{"formula": "thermal ALD of Ru on Ru(0001) from Ru(EtCp)2, then NH3", "case": "doses: 10 Pa for 2 s then 100 Pa for 10 s, with 5 s purges", "xc": "a mean-field microkinetic model on rev-vdW-DF2 (worse than guessing on published processes)", "remark": "this model missed its lab check; the model has no sink for the precursor's carbon, so any that stays limits growth; self-limited growth, with solid C favoured", "net Ru loading per cycle at T = 400 °C [atoms/nm²]": 0.52}